According to RPBE on r2SCAN geometries, interstitially incorporated B in amorphous Zr41Si11N48 (relaxed from the largest voids, mean over sites) (remark: not checked against measurements; a learned potential made the glass) has a formation energy in the B-rich limit (bulk B reference) of 0.58 eV.
At the r2SCAN+rVV10 level, the reaction Ge-Se + NH3 → Ge-NH2 + H-Se of one molecule with one Ge-Se bond in GeSe in the amorphous state (at one 2.4 Å bond picked as typical, with the attacked Ge bonded to 2 Se and 2 Ge, and the leaving Se to 2 Ge at an angle of 96° to the bond) (remark: barely checked against measurements; a learned potential made the glass; probably about 0.2 eV too low, to judge by coupled cluster on molecules; the highest of 2 saddles; the attacked bond doesn't fully break) shows an E_TS (vs. free gas + empty glass) of 1.70 eV.
At the HSE06 hybrid DFT level, La incorporated on the Al sublattice complexed with Cl incorporated on the O sublattice in alpha-Al2O3 [No. 167] (charge 0, spin 1/2, about C1 symmetry, nucleus: La with 8 O at 2.16 to 2.81 Å and 1 Cl at 2.61 Å, part of the defect and with the most spin) (remark: this charge is never the stable one) shows a spin-up minus spin-down electron count in the atom's Voronoi cell of 0.305 electrons, an integrated s spin density inside the atomic PAW sphere of 0.004 electrons, a p-projected spin magnetization within the atom's PAW sphere of 0.008 electrons, a d contribution to the site's PAW-sphere spin magnetisation of 0.128 electrons and a f-electron spin density integrated over the atomic PAW sphere of 0.125 electrons.
According to ωB97M-V/SMD//B3LYP-D4, the aqueous cleavage of the In-O bond of In(OH)F(H2O)-OIn(OH)2(H2O) (a cluster model of In2O3) by F⁻ (3 further explicit waters, etchant at 1 mol/L, a path on which the metal first binds the new group) (remark: this method missed its lab check; the metal has fewer neighbors than in many solids, so may react far more easily than its film; the metal may hold too few waters; ωB97M-V's barriers on metals are below measured ones; forms with a further bridge, which can be much lower, were left out) has a gas-phase electronic term ΔE‡_gas of the Gibbs energy of activation at 25 °C of 40.7 kJ/mol, a continuum solvation contribution to the Gibbs energy of activation at 25 °C of 1.7 kJ/mol, a vibrational zero-point term in the activation Gibbs energy at T = 25 °C of -4.4 kJ/mol, a thermal enthalpy term ΔH‡_therm of the Gibbs energy of activation at 25 °C of -0.1 kJ/mol and an entropic contribution (−TΔS‡) to the Gibbs free energy of activation at 25 °C of -1.4 kJ/mol.
According to r2SCAN+rVV10, PH3 on the SrO-terminated, hydroxylated tetragonal SrTiO3(001) surface (3.3 nm⁻² OH bridging two Sr atoms, 3.3 nm⁻² lattice OH) (coverage 0.83 per nm², intact) (remark: not checked against measurements; the real surface's reconstruction is left out; the surface is metastable, as it has a lower form) has a binding energy to the surface (negative if bound) of -0.42 eV.
According to LAK ΔSCF on r2SCAN geometries, an O atom (of a hydroxyl; neighbours Zn at 2.00 Å (which has 4 O), Zn at 2.03 Å (4 O), Zn at 2.11 Å (4 O); H at 0.986 Å; 0.99 Å from the defect) at interstitial H (charge -1; as a hydroxyl; nearest metals Zn at 2.4 Å, Zn at 2.5 Å, Zn at 2.5 Å, Ga at 2.5 Å and Zn at 2.9 Å) in a-In–Ga–Zn–O with cation ratio In:Ga:Zn = 1:1:2 (remark: a learned potential made the glass; it may ionize in a larger cell; metals trap two of the electrons, and in HSE06 such forms are almost never as stable as charge +1; without the cell's charged background, about 0.2 eV higher per unit of positive charge) has an O 1s core-level shift (CLS) from the mean O binding energy in the pristine film of 0.72 eV.
At the r2SCAN meta-GGA level, Ta_i in a-SiCN:H ([H] = 39 at.%) (charge 0, mean over cells' lowest sites) (remark: this method missed its lab check; the glass is a bond-switching model) shows a shortest Ta–X distance (X = any atom) of 1.88 Å.
At the DFT (PBEsol) level, Mg_3 cluster on TiN(111) with O at 100% of the next-layer N sites (lowest form found, unreacted with the surface) (remark: the same calculation in r2SCAN+rVV10 missed its lab check; an idealized termination) shows an energy gain per atom on clustering of isolated adatoms (positive if clustering is favourable) of -0.24 eV, a detachment energy of one atom to an isolated adatom of -0.20 eV, an E_f/atom, referenced to the bulk metal of -0.67 eV and an average energy per atom needed to remove all atoms of the cluster from the surface to vacuum as free atoms of 2.39 eV.
According to PBEsol on HSE06 geometries, Ca on Ga's site next to Sc on Ga's site in wurtzite GaN [P63mc] (charge +1, spin 1, about Cs symmetry, nucleus: N with 3 Ga at 1.96 to 1.99 Å and 1 Ca at 2.25 Å, with the most spin, mean of 2 alike) has an isotropic part of the nitrogen-14 hyperfine tensor of 5.92 MHz, a nitrogen-14 anisotropic hyperfine parameter (A∥ − a)/2 of 8.92 MHz, a ¹⁴N nuclear quadrupole coupling constant of 0.49 MHz and a spin-up minus spin-down electron count in the atom's Voronoi cell of 0.391 electrons.
According to ωB97M-V/SMD//B3LYP-D4, the aqueous cleavage of the Ge-Ge bond of GeH-Ge at a corner of a ten-atom cage cut from germanium and capped with H, as on a (111) face (a cluster model of germanium) by water (3 further explicit waters, in pure water, direct path with no adduct) (remark: this method missed its lab check; the change with temperature is unreliable; rough, as its top isn't a saddle; ωB97M-V's barriers for Ge and SiGe are far above those from measured etch rates) has a Δ‡G at 80 °C (greatest increase from the reactants or any preceding local minimum) of 170.9 kJ/mol, a log10 of the Eyring rate constant per bond (s⁻¹) in pure water at 80 °C of -12.4, a Δ‡G at 160 °C (greatest increase from the reactants or any preceding local minimum) of 184.0 kJ/mol and a log10 of the Eyring rate constant per bond (s⁻¹) in pure water at 160 °C of -9.2.
At the LC-ωPBE-D3(BJ)/SMD//B3LYP-D4 level, the cleavage of the Si–Ge bond by HF in water for the SiH2(GeH3)-GeH3 cluster model of SiGe (2 further explicit waters, etchant at 1 mol/L, associative path) (remark: this method missed its lab check) shows a relative Gibbs energy of the pre-reactive complex (25 °C, separated reactants as zero) of 26.8 kJ/mol, a Gibbs activation energy ΔG‡ of TS1 measured from the separate reactants (2 H transfers with formation of the Si-F bond, 25 °C) of 116.9 kJ/mol, a Gibbs free energy change for forming the intermediate adduct from the separated reactants at 25 °C of 112.0 kJ/mol, a ΔG_TS2 (Si-Ge breaking + H transfer, T = 25 °C, relative to the free reactants) of 118.9 kJ/mol and a Gibbs energy ΔG of the post-reactive complex relative to the reactants at infinite separation (25 °C) of -27.1 kJ/mol.
According to DFT-LDA, polar Pca2₁ ZrO2 containing Lu on 6.25% of cation sites together with compensating O-site vacancies on 1.56% of O sites ((001) film at +2% biaxial strain, one quasi-random Zr30Lu2O63 cell, uniform polarization reversal with oxygen crossing the cation planes, through Pbcm) (remark: the same calculation in r2SCAN+rVV10 missed its lab check; real films switch at far lower fields) has a theoretical intrinsic coercivity from the steepest slope of the polarization-reversal path, forward of 15.0 MV/cm and an E_c,int from the path's maximum slope, backward direction of 14.3 MV/cm.
According to rev-vdW-DF2, Mg diffusion along the coincidence interface of Cu(111) with two sheets of graphene (matched at 12:13 surface cells, rotated by 16.1°, graphene strained by -1.5% and -1.5%) (remark: the same calculation in r2SCAN missed its lab check; an idealized interface) has a sum of migration energy along [-101] and any defect formation energy of 0.96 eV, a sum of migration energy along [1-21] and any defect formation energy of 0.96 eV, a minimum activation energy over directions, referenced to bulk diffusion of -0.72 eV and a lowest grain-boundary diffusion activation energy relative to bulk, including the segregation energy of -1.19 eV.
At the PBEsol on HSE06 geometries level, Mg incorporated on the In sublattice complexed with Ga incorporated on the In sublattice in bixbyite In2O3 (charge 0, spin 1/2, on the In site with 6 O at a mean 2.18 Å and the In site with 6 O at a mean 2.19 Å, about C1 symmetry, nucleus: In with 6 O at 2.18 to 2.20 Å, 3.78 Å from the atom with the most spin) (remark: a lower, rearranged state exists; the isotropic part lacks core polarization) shows an isotropic part of the ¹¹⁵In hyperfine interaction of -36.5 MHz and an axial hyperfine parameter b for indium-115 (with A∥ = a + 2b) of -0.75 MHz.
At the HSE06 hybrid DFT level, an interstitial F atom complexed with Ca incorporated on the Hf sublattice in monoclinic HfO2 (net spin 1 μB at charge -2 and 0 μB at charge -3, in a metastable form at charge -2) (remark: one charge is never the lowest (negative U); such energies were too low in their lab check) shows a vertical emission energy for radiative electron capture at charge state -2 of 2.13 eV.
At the TASK level, an O vacancy plus F close to the interface between SiO2 and the (1-100) face of GaN (0.7 Å into the amorphous SiO2 from interface 1) (remark: one site in one model; a metastable level in HSE06; the same calculation in HSE06 missed its lab check) shows a (0/-1) charge transition level above the VBM of GaN of 2.86 eV.